First-principles data

PBEsol at r²SCAN's lattice predicts that a silicon–zinc defect pair (Si_In–Zn_In) in bixbyite diindium trioxide in Ia3̄, No. 206 (charge state 0, C1 symmetry) (remark: the structure may be metastable in r2SCAN) has an interatomic distance d_Si–O from the defect Si, averaged over 4 adjacent O atoms of 1.705 angstrom.
LDA + Kubo-Greenwood on PBEsol geometries predicts that vacancies created by randomly removing Al atoms in orthorhombic Ni-Al compound Ni₅Al₃ in Cmmm, No. 65 (17% Al-site defects, equivalent to 6.2 in every 100 lattice sites, spins initialized ferromagnetically, lattice vibrations neglected, direction-averaged) has a residual resistivity ρ_↑ of the spin channel parallel to the initial magnetic moments of 150 μΩ cm and a spin-down residual resistivity (spin antiparallel to the initial moments) of 150 μΩ cm.
HSE06 on r²SCAN geometries gives a Ga atom (bonded to 4 O; 3.79 Å from the defect) at an O vacancy holding one H (charge -1; as H on metal; the missing O was bonded to 1 In and 2 Ga; nearest metals Ga at 1.6 Å, In at 1.7 Å, Ga at 2.2 Å, Ga at 3.3 Å and In at 3.4 Å) in amorphous In-Ga oxide (In:Ga = 1:5) (remark: such values missed their lab check; a learned potential made the glass; metals trap two of the electrons, and in HSE06 such forms are almost never as stable as charge +1; includes a lasting rearrangement of the glass) a ⁷¹Ga quadrupolar coupling constant C_Q of -15.6 MHz.
r²SCAN+rVV10 predicts that the reaction O-H* + ZnMe2 → O-ZnMe* + CH4 (first ligand exchange) on hydroxylated monoclinic HfO2(-111), with 2.3 terminal OH and 2.3 bridging OH per nm² (1.31 nm² cell) (remark: the reference surface relaxed to a lower form) has an E_HOMO (slab, vs. vacuum, after reaction, any gas product removed) of -6.28 eV, an E_LUMO of the reacted slab vs. vacuum (any gas-phase product removed) of -1.76 eV and a Δμ_z per cell (z outward, surface after the step minus surface before, any gaseous product removed) of 0.17 e Å.
r²SCAN+rVV10 predicts that the reaction O-Sn(NMe2)3* + H2O2 → O-Sn(NMe2)2(OOH)* + HNMe2 (co-reactant's ligand exchange; following O-H* + Sn(NMe2)4 → O-Sn(NMe2)3* + HNMe2; the grafted Sn is bonded to one O of the surface) on (101) surface of α-cristobalite SiO₂ with 4.9 Q³ silanols per nm² (1.63 nm² supercell) (remark: charges from the smooth valence density) has a Bader charge Q_B (reacting Sn, TS) of 2.23 e and a Bader charge Q_B (reacting N, TS) of -1.25 e.
r²SCAN-D4/SMD//B3LYP-D4 with no outer waters gives the aqueous conversion of [La(C2H5O7P2)(H2O)5] (distorted dodecahedral, singlet, ligand bound by 3 phosphoryl O, protonated at alcohol O and phosphoryl O) to [La(C2H5O7P2)(H2O)7] (tricapped trigonal prismatic, singlet, ligand bound by 2 phosphoryl O, protonated at alcohol O and phosphoryl O) (balanced by liquid water; ligand, in any protonation state: 1-hydroxyethane-1,1-diphosphonate) (remark: not checked against measurements) a ΔG° at 25 °C of 9.8 kJ mol⁻¹.
r2SCAN gives a Zn atom (bonded to 5 O; to 4 O without the defect; 3.97 Å from the defect) at an O vacancy (charge 0; the missing O was bonded to 1 In, 1 Ga and 1 Zn; nearest metals Ga at 1.6 Å, Zn at 1.8 Å, In at 2.5 Å, Zn at 3.2 Å and Ga at 3.3 Å) in amorphous In-Ga-Zn-O (In:Ga:Zn = 1:2:1) (remark: not checked against measurements; a learned potential made the glass; with the core hole its sign may differ) an initial-state chemical shift of the Zn 1s binding energy from its mean in the defect-free film of -0.20 eV and an initial-state Zn 1s core-level shift (CLS) from the same atom's binding energy in the pristine structure of 0.01 eV.
PBEsol on r²SCAN geometries predicts that vacancy-mediated germanium diffusion in cubic HfC (hafnium(IV) carbide) in Fm3̄m, No. 225 (substitutional on the Hf site, paired with V_Hf) (remark: not checked against measurements) has a solute–vacancy binding enthalpy at 0 K (positive when the pair is bound) of 2.71 eV.
HSE06 predicts that Te on Si's site next to Te on Si's site in diamond cubic Si in Fd-3m (charge +1, spin 1/2, about C3v symmetry, nucleus: Te with 3 Si at 2.57 Å, part of the defect, 4.18 Å from the atom with the most spin) (remark: probably depends on the cell's size; the isotropic part lacks core polarization; in a test radical the isotropic part was over 25% off the all-electron value) has an A_iso(¹²⁵Te) of -215 MHz and an anisotropic ¹²⁵Te hyperfine constant b (A∥ = a + 2b) of -9.45 MHz.
BEEF-vdW on rescaled rev-vdW-DF2 geometries predicts that outward diffusion of N at the Sc-terminated ScSi(010) surface (axes c < a < b, the most weakly bound atom of an adsorbed layer of 5.2 N atoms/nm² (3 per cell), with the others left on the surface, from its most stable site up to 2.15 Å deep to that on the surface) (remark: not checked against measurements; a lower route may have been missed; not the effective barrier, as the route passes a lower minimum that would trap the atom) has an energy of the saddle point relative to the starting site, without zero-point energy of 0.08 eV.
LC-ωPBE-D3(BJ)/SMD//B3LYP-D4 gives the aqueous cleavage of the Zn-O bond of Zn(OH)(H2O)2-OZn(OH)(H2O)2 (a cluster model of an oxide of In, Ga, Zn or Sn, such as IGZO or ITO) by H3PO4 (3 further explicit waters, etchant at 1 mol/L, a path on which the metal first binds the new group) (remark: this method missed its lab check; the change with temperature is unreliable; the metal has fewer neighbors than in many solids, so may react far more easily than its film; the metal may hold too few waters; ωB97M-V's barriers on metals are below measured ones; forms with a further bridge, which can be much lower, were left out) a log10 of the per-bond transition state theory rate in s⁻¹ at 80 °C in 1 M etchant of 8.6 and a log10 of the per-bond transition state theory rate in s⁻¹ at 160 °C in 1 M etchant of 9.5.
HISS gives an O vacancy decorated with 2 H atoms in the interfacial region of orthorhombic HfO₂(100) on amorphous SiO₂ (within orthorhombic-phase HfO₂ at a distance of 0.3 Å from interface 1) (remark: one site in one model; a metastable level in HSE06; the same calculation in HSE06 missed its lab check) a thermodynamic transition level (+2/+1) with respect to the valence band maximum of orthorhombic HfO₂ of 5.54 eV and a thermodynamic transition level (+1/0) with respect to the valence band maximum of orthorhombic HfO₂ of 3.37 eV.
optB88-vdW on rev-vdW-DF2 geometries predicts that an ordered monolayer of the amine C8H19N (R-NH2 → RNH2*, R = octyl) on pristine tetragonal W₂N (001), isostructural with β-Mo₂N (areal density 5.46 nm⁻², 1-molecule supercell) (remark: this kind of calculation missed its lab check; such changes were mostly too negative; noisy by about 0.05 eV; its size may be too small, as electrons can leak through the layer) has a coating-induced work function change of -2.53 eV.
HSE06 ΔSCF predicts that a Zn atom (bonded to 4 O at 2.00 to 2.05 Å; bonded to the added O; 5.9 Å into the amorphous InGa3Zn2O8 from the interface) at interstitial O (charge -2; 6.5 Å into the amorphous InGa3Zn2O8 from the interface) in a stack of amorphous InGa₃Zn₂O₈ capped with amorphous Al₂O₃ (remark: atoms' shifts narrowly missed their lab check; one small model of the interface; includes a wider rearrangement of the stack; atoms move off their sites) has a Zn 2p BE shift (reference: mean peak position inside the amorphous InGa₃Zn₂O₈, defect absent) of -0.04 eV.
r2SCAN predicts that silicon dangling bond with two N neighbors and one O neighbor, near the interface between Si(001) and Si₄O₅N₂ (1.9 Å into the amorphous Si4O5N2 from interface 1, total charge +1, reaction: Si-H → bare Si + H on a nearby anion) (remark: one path at one site in one model; only H's modes are counted; not checked against measurements) has a change in forward barrier height due to zero-point energy, for hydrogen of -0.101 eV, a zero-point vibrational energy (ZPVE) correction to the forward barrier height, deuterium case of -0.071 eV, a ΔZPE‡_rev (H) of -0.161 eV, a zero-point contribution to the barrier of the back reaction with deuterium of -0.114 eV, a reaction ZPE change, products minus reactants, with ¹H of 0.060 eV and a zero-point energy correction to the reaction energy, with deuterium of 0.042 eV.
rev-vdW-DF2 predicts that the reaction Rh(cod)(Cp)* → Rh(Cp)* + cod* on Rh(111) precovered with 7.6 CO per nm² (1.57 nm² cell, cod: 1,5-cyclooctadiene) (remark: the barrier may be too high, as the path starts above the reactants' lowest state; DFT didn't follow the whole path) has a TS Rh···C distance (bond cleavage) of 2.27 angstrom, a magnitude of the imaginary vibrational wavenumber at the saddle point, slab kept rigid of 160 cm⁻¹, a net Bader charge of the adsorbate at the transition state of 0.87 e and a ZPE difference between transition state and initial state of -0.11 eV.
PBEsol on r²SCAN+rVV10 geometries gives the short-circuited W(110)/Pca2_1-Hf₀.₅Zr₀.₅O₂(001)/W(110) heterostructure (down-polarized monodomain film of 8 cation planes, chemically ordered, abrupt contacts, mismatch taken up by straining the bcc W, cubic fluorite as the zero of P, top contact with a complete Sc layer replacing the outermost cations and 1/2 O missing per cation replaced) (remark: the same calculation in HSE06 missed its lab check) an electron injection barrier at the electrode from which the polarization points away of 2.11 eV, an electron barrier height for polarization directed toward the interface of 1.75 eV, a hole barrier Φ_h at the interface with negative bound polarization charge of 1.94 eV and a Schottky barrier for holes Φ_Bp (P toward the contact) of 2.30 eV.
ωB97M-V/SMD//B3LYP-D4 gives the aqueous cleavage of the Si-O bond of SiF3-OSi(OH)3 (a cluster model of SiO2) by H3PO4 (6 further explicit waters, etchant at 1 mol/L, associative path) (remark: this method missed its lab check; a lower path may exist) a gas-phase electronic contribution to ΔG‡ at 25 °C of 8.4 kJ mol⁻¹, an implicit solvation contribution to the free energy barrier at 25 °C of -47.3 kJ mol⁻¹, a vibrational zero-point term in the activation Gibbs energy at T = 25 °C of 11.4 kJ mol⁻¹, a thermal enthalpy term ΔH‡_therm of the Gibbs energy of activation at 25 °C of -5.7 kJ mol⁻¹ and an activation entropy term −TΔS‡ at 25 °C of 71.4 kJ mol⁻¹.
CCSD(T)//ωB97X-D3(BJ) gives the gas-phase reaction GeH₄ + (CH₃)₃CNH₂ → GeH₃NHC(CH₃)₃ + H₂ (remark: the same calculation in ωB97M-V missed its lab check on activation energies; its basis overbinds saddles with such heavy atoms, so the barrier is probably too low) an enthalpic barrier at 298 K from infinitely separated reactants along the singlet reaction path of 197.8 kJ mol⁻¹.
PBEsol on r²SCAN+rVV10 geometries predicts that the short-circuited Au(110)/Pca2_1-Hf₀.₅Zr₀.₅O₂(001)/Au(110) heterostructure (t_FE = 8 cation layers, ordered alloy, Au (FCC) strained to match the FE, single domain, abrupt metal/FE interfaces, P = 0 for cubic fluorite) (remark: the same calculation in HSE06 missed its lab check; the electrode is strained by up to 6.0%; an electrode reconstructed) has an electron injection barrier at the electrode from which the polarization points away of 2.71 eV, an electron barrier height for polarization directed toward the interface of 2.78 eV, a hole barrier Φ_h at the interface with negative bound polarization charge of 1.40 eV and a Schottky barrier for holes Φ_Bp (P toward the contact) of 1.33 eV.
r²SCAN on HSE06 geometries predicts that a chromium dopant on a lanthanum site (Cr_La) in A-type lanthanum sesquioxide (charge +1, spin 1, about C3v symmetry, nucleus: O with 1 Cr at 1.77 Å and 3 La at 2.62 to 2.69 Å, 1.77 Å from the atom with the most spin, mean of 3 alike) has a quadrupolar coupling constant χ of oxygen-17 of -2.34 MHz and a spin density integrated over the atom's Voronoi cell of 0.021 electrons.
r²SCAN+rVV10 predicts that H-passivated 4H-SiC(0001), one H per surface Si, after H→Cl exchange of 3.1 atoms per nm² (0.98 nm² surface cell) (remark: from a provisional projection; on the hexagonally stacked one of this polytype's two terraces) has a mean Cl-Si ICOHP for added Cl bonded to 1 Si of -7.37 eV and a mean ICOBI per Cl–Si bond, added Cl with 1 Si neighbours of 0.86.
HSE06 gives the boron–vacancy pair (B_Ge–V_Ge) in diamond-cubic germanium (spin magnetic moments of 0 and 1 μB in charge states -1 and -2, respectively) (remark: the spin is unsure; the pair isn't bound at some charges; depends on the cell's size; such values missed their lab check) an emission FWHM at 0 K for electron capture in charge state -1 of 0.08 eV and a PL band width W(0 K) for hole capture by the -2 state of 0.04 eV.
detailed balance with unit sticking on RPBE//rev-vdW-DF2 gives H2O adsorbed on Al-terminated Ni2Al3(10-11) (remark: the same calculation in rev-vdW-DF2 missed its lab check on binding energies) a log10(k_des/s⁻¹) at 200 °C of 11.3, a log10(k_des/s⁻¹) at 300 °C of 11.9 and a log10(k_des/s⁻¹) at 400 °C of 12.3.
r²SCAN molecular dynamics predicts that one impact of a neutral 25 eV Ar atom on unpassivated a-Al₂O₃ (normal incidence, aim offset 0.1 Å from the highest Al atom, miss distances 0.10 Å from Al 0.5 Å under the top and 1.69 Å from O at the top, slab 0 K, depth below the host's highest atom, negative above) (remark: one trajectory, not a mean; a learned potential made the glass) has an E_kin,proj(t = 1.2 fs) of 25.03 eV, an E_kin,proj(t = 7.1 fs) of 25.03 eV, an E_kin,proj(t = 13 fs) of 24.78 eV, an E_kin,proj(t = 19 fs) of 22.44 eV, an E_kin,proj(t = 25.9 fs) of 6.23 eV and an E_kin,proj(t = 27.4 fs) of 3.30 eV.
HSE06 predicts that an O atom (bonded to 3 Si at 1.75 to 1.80 Å; 4.4 Å from the defect's centre; 2.8 Å into the amorphous SiO2 from the interface) at an O vacancy (charge +2; 5.4 Å into the amorphous SiO2 from the interface) in a stack of 4H-SiC(11̄00) with an overlayer of SiO₂ (remark: one small model of the interface) has an oxygen partial atomic charge (IAO scheme, ground state) of -0.83 e.
harmonic transition-state theory on RPBE//rev-vdW-DF2 predicts that the reaction SiH(CH3)3* → SiH(CH3)2* + CH3* on Ir(111) precovered with 1.9 hfac per nm² (1.61 nm² cell, hfac: hexafluoroacetylacetonate) (remark: the barrier may be too high, as the path starts above the reactants' lowest state; may be too fast, as any rise to the separated fragments isn't counted; further bonds break past the saddle) has a log10 of the reactive sticking probability at 300 °C, assuming no blocking by the layer of -32.6.
r²SCAN+rVV10 predicts that the clean Ag(111) surface after uptake of 1.2 H atoms/nm² (0.86 nm² surface cell) (remark: from a provisional projection) has an initial mean ICOHP of intact Ag–Ag backbonds, surface Ag later bonded to 1 added H of -0.62 eV and a ⟨ICOHP⟩ of intact Ag–Ag backbonds, after modification, surface Ag with 1 added H of -0.57 eV.
r²SCAN with semicore states gives an O atom (bonded to 3 Ga at 1.85 to 1.96 Å) in amorphous In-Ga-Zn-O (In:Ga:Zn = 2:3:1) (quenched structure 3, no defects) (remark: such values missed their lab check; a learned potential made the glass) a ¹⁷O quadrupolar coupling constant C_Q of 6.51 MHz.
PBE0-D3(BJ)/SMD//B3LYP-D4 gives the aqueous oxidation of the Ge-Si bond of Ge(SiH3)3-SiH3 (a cluster model of SiGe) by H2O2 with HCl (3 further explicit waters, etchant at 1 mol/L, its parts already together, one-step oxidation) (remark: this method missed its lab check; the change with temperature is unreliable; ωB97M-V's barriers for Ge and SiGe are far above those from measured etch rates) a decadic logarithm of the Eyring–Polanyi rate per bond in s⁻¹ at 80 °C with the pre-formed etchant complex at 1 mol dm⁻³ of -6.5.
HSE06 on r²SCAN+rVV10 geometries gives polar orthorhombic (Pca21) Hf₀.₂₅Zr₀.₇₅O₂ with Si on 3.12% of the cation sites (all stresses relaxed to zero, one SQS model Zr₂₄Hf₇SiO₆₄, homogeneous (not domain-wall) switching with polar and spacer layers swapped) (remark: another path to the same state is lower) a theoretical electronic band gap (at the transition state) of 6.03 eV.
r²SCAN+rVV10 predicts that a free-standing (100) slab of nonpolar orthorhombic (Pbcn) ZrO₂ with 6 cation layers (top and bottom surfaces each with 1 HF added per 29 Å², Miller indices of the 5.0 × 5.6 × 5.2 Å cell) (remark: not checked against measurements; the Pbcn crystal isn't quite a minimum) has a mean cation q_Bader (cation layer 1 from the surface, two-face average) of 2.66 e, a mean cation q_Bader (cation layer 2 from the surface, two-face average) of 2.67 e and a mean cation q_Bader (cation layer 3 from the surface, two-face average) of 2.68 e.